crystal	symmetry	functional	theoretical density [g/cm³]	density of states at the Fermi level [per eV per atom]
NdMg7	P4/mmm	PBE	2.65	0.49